DFT results

scalar-relativistic r2SCAN run on Ga–Os pair (neutral atoms, isolated), lowest electronic state found, head-on collision, by centre-of-mass energy (remark: not checked against measurements) finished: r_min at 300 eV = 0.885 Å, r_min at 1000 eV = 0.663 Å, r_min at 3000 eV = 0.4895 Å
r2SCAN run on ZnS in F-43m, coherent (111) twin boundary, a rotation twin, under 2% compressive biaxial strain in the plane (remark: not checked against measurements) finished: planar fault energy = 3.1 mJ/m²
PBE0-D3(BJ)//ωB97X-D3(BJ) run on the gas-phase dissociation Ir(EtCp)(cod) → Ir(EtCp) + cod, cod: 1,5-cyclooctadiene (remark: not checked against measurements) finished: 0 K bond dissociation energy = 5.34 eV
LDA on r2SCAN+rVV10 geometries run on substitutional Gd_Hf defect at the (100) 180° domain wall of Pca2_1 HfO2, with the tetragonal pattern reversed and the polar layers in register, charge -1, defect at (0, 0, 0) of the non-polar parent's cell, one defect per 51 Å² of wall, wall moving with oxygen crossing the cation plane (remark: not checked against measurements; uncorrected for its images' field, which can attract the wall) finished: domain-wall step barrier through the defect, easier direction = 0.030 eV, activation energy for the domain wall to step through the defect (harder direction) = 0.221 eV, maximum cumulative energy rise as the domain wall passes the defect, easier direction = 0.355 eV, overall barrier to wall passage through the defect, higher-barrier direction = 0.362 eV
ωB97M-V//ωB97X-D3(BJ) run on the gas-phase dissociative electron attachment e⁻ + WF2Cl → WF2 + Cl⁻ (remark: not checked against measurements; a ground state's spin is unsure) finished: thermochemical threshold Eth(0 K) = 0.23 eV
rev-vdW-DF2 run on Na substituting for W in free-standing monolayer 2H-WS2 (remark: a lower bound, as the guest's own compounds aren't counted; not checked against measurements) finished: formation energy at q = 0 under tungsten-rich conditions with body-centered cubic sodium as the Na source = 5.05 eV, formation energy at q = 0 under sulfur-rich conditions with body-centered cubic sodium as the Na source = 2.56 eV
ωB97M(2) with measured sublimation enthalpies and rev-vdW-DF2's formation energy of the solid run on reaction [AlH(CH3)2]3(g) + RuO4(g) → RuAl(s) + 2 Al(CH3)3(g) + 5/4 O2(g) + 3/2 H2O(g) (remark: the same calculation in ωB97M-V missed its lab check) finished: enthalpy change of the reaction at 298 K = -1.17 eV
detailed balance with unit sticking on r2SCAN+rVV10//rev-vdW-DF2 run on SiF2I2 adsorbed on Si-terminated MnP-type RhSi(011) (axes b < a < c) (remark: the same calculation in rev-vdW-DF2 missed its lab check on binding energies) finished: log10 of the thermal desorption rate constant k_des in s⁻¹ at 200 °C = 9.7, log10 of the thermal desorption rate constant k_des in s⁻¹ at 300 °C = 10.9, log10 of the thermal desorption rate constant k_des in s⁻¹ at 400 °C = 11.7
r2SCAN run on wurtzite AlN with Zn on 12.5% of the cation sites and Zr on 12.5% of the cation sites, stress-free, one quasi-random Al36Zn6Zr6N48 cell (remark: the same calculation in r2SCAN+rVV10 missed its lab check) finished: basal-plane high-frequency permittivity ε∞,11, 3 ∥ c = 4.94, ε∞,∥ = 5.19
r2SCAN run on low-density amorphous InGaZnO4 (5.24 g/cm³), O atom (bonded to 2 Ga and 1 Zn; 3.81 Å from the defect) at an O vacancy (charge +2; the missing O was bonded to 1 In, 1 Ga and 1 Zn; nearest metals In at 2.5 Å, Zn at 2.7 Å, Ga at 2.8 Å, Zn at 3.0 Å and In at 3.1 Å) (remark: such values missed their lab check; a learned potential made the glass) finished: ¹⁷O NMR quadrupolar coupling parameter C_Q = 4.81 MHz, quadrupolar asymmetry parameter ηQ = 0.45
optB86b-vdW run on antiparallel SnS2 bilayer at the midpoint of the sliding path from AbC AcB to AbC BaC, under a vertical pressure of 2 GPa, sites lettered from the bottom, anions in capitals (remark: not checked against measurements; sensitive to the choice of valence shells) finished: H − H(AbC AcB) = 38.61 meV per unit cell, vertical distance between the nearest atomic planes of adjacent layers = 2.803 Å
HSE06 on r2SCAN geometries run on a-In-Ga-O (cation ratio In:Ga = 3:1), In atom (bonded to 6 O; 3.85 Å from the defect) at an O vacancy holding one H (charge +1; as H on metal; the missing O was bonded to 2 In and 2 Ga; nearest metals Ga at 2.0 Å, In at 2.1 Å, Ga at 2.3 Å, In at 2.7 Å and Ga at 3.3 Å) (remark: such values missed their lab check, which had only other elements; a learned potential made the glass) finished: ¹¹⁵In quadrupole coupling C_Q (eQV_zz/h) = -131 MHz